DFT-PBEsol predicts that Be4Li3NaSb4 in I4mm has a B0 of 42 GPa.
DFT-PBEsol gives CdAg2SiTe4(100) in I-42m (t_film = 9.4 Å) a surface energy per unit area of 0.50 J/m2.
OFR2 predicts that a neutral missing N atom (V_N) (next to 4 Al) in Al3GaN2As2 in Pm (32-site supercell) has a density of electronic states g(E) within roughly 0.4 eV on either side of the Fermi level of 0.110 states/eV per atom.
DFT-r2SCAN gives SnNiCuAg(10-10) in R-3m (t_film = 5.0 Å) a nearest-neighbor distance averaged over all atoms of 2.510 Å, a height difference between the highest and lowest nuclei in the film of 4.501 Å and a minimum atomic pair distance r_min of 2.353 Å.
DFT-r2SCAN predicts that the (100) surface of FeIrPt6 in I4/mmm (5.8 Å film) has a density of electronic states g(E) within roughly 0.2 eV on either side of the Fermi level of 1.209 states/eV per atom, a spin polarization P close to the Fermi level of 1.80 % and a maximum site-projected spin moment of 3.588 μB.
DFT-r2SCAN gives SnCo2Ge in P2_1/c a density of electronic states g(E) within roughly 0.4 eV on either side of the Fermi level of 0.762 states/eV per atom, a shear modulus (VRH average) of 64.59 GPa, a Hill Young's modulus EH of 168.6 GPa, a Poisson's ratio νH in the Hill approximation of 0.305, an aggregate compressional wave velocity VP of 5.109 km s⁻¹ and a transverse wave speed cT in a polycrystalline solid of 2.707 km s⁻¹.
DFT-r2SCAN predicts that NbTa2SiC4 in P3m1 has an atomic volume of 13.2 Å³ per atom.
HISS predicts that HgMgO2(001) in C2/c (t_film = 10.7 Å) has a conduction band minimum below the vacuum level of 2.58 eV.
DFT-r2SCAN gives Mo substituting for As in BaMg2As2O8 in R-3 (1 in 8) a cell parameter a of 5.032 Å, a c-axis lattice parameter of 23.27 Å, an average distance from the dopant site to its 4 nearest neighbors of 1.834 Å and an atomic volume change ΔΩ/Ω0 of 0.531 %.
DFT-PBEsol gives a neutral Ta-on-Nb antisite defect (Ta_Nb) (site 3 of 3) in Nb5Ta8 in P-1 (26-site supercell) a density of electronic states g(E) within roughly 0.4 eV on either side of the Fermi level of 1.299 states/eV per atom.
PET-OMAD-S (machine-learned potential) gives the (110) surface of WMoPt4 in P4/mmm (3.9 Å film) a surface energy per unit area of 2.55 J/m2.
DFT-r2SCAN predicts that IrBaSbO6 in P312 (remark: doubtful) has an effective mass of electrons of 3.36 m₀.
rSCAN predicts that a neutral Sn-on-Ge antisite defect (Sn_Ge) (site 1 of 3) in SnGe in P-6m2 (Ge-rich limit, 36-atom supercell) (remark: doubtful: it includes the strain energy of another functional's geometry) has an E_f of -0.01 eV.
DFT-HSE06 gives Hf4Lu2C3N3 in P2/m a calculated band gap Eg of 0.00 eV.
DFT-HSE06 predicts that Ba2CN2Br2 in C2/m (remark: doubtful) has a harmonic average of the effective mass of holes over crystal directions of 2.236 m₀.
DFT-PBEsol gives HgPb2O2Cl2(010) in C2/m (t_film = 3.9 Å) a calculated band gap Eg of 2.91 eV.
mBEEF gives GaAgMgBa in R3m a density of electronic states g(E) within roughly 0.4 eV on either side of the Fermi level of 0.582 states/eV per atom.
DFT-r2SCAN predicts that Pb4SSeTe2 in C2/m has an atomic volume of 31.3 Å³ per atom.
HISS predicts that Pt4Ti in Imma has a density of electronic states g(E) within roughly 0.2 eV on either side of the Fermi level of 0.497 states/eV per atom.
DFT-r2SCAN gives the (101) surface of Ti5Ru4Zn in P4/mmm (9.0 Å film) a nearest-neighbor distance averaged over all atoms of 2.542 Å, a height difference between the highest and lowest nuclei in the film of 8.028 Å and a minimum atomic pair distance r_min of 2.426 Å.
DFT-PBEsol gives a neutral Te self-interstitial (Te_i) in RuZr6Te2 in P31m (27-site supercell) a density of electronic states g(E) within roughly 0.4 eV on either side of the Fermi level of 0.738 states/eV per atom.
PET-OMAD-S (machine-learned potential) gives the (10-10) surface of Ti2Sn in P63/mmc (4.1 Å film) a surface energy per unit area of 1.72 J/m2.
DFT-r2SCAN gives a neutral missing Ti atom (V_Ti) in Nb3TiC2N2 in R3m (32-site supercell) a density of electronic states g(E) within roughly 0.4 eV on either side of the Fermi level of 0.316 states/eV per atom.
HSE06+D3(BJ) gives VW3S4Se4 in Cm a density of electronic states g(E) within roughly 0.4 eV on either side of the Fermi level of 0.204 states/eV per atom.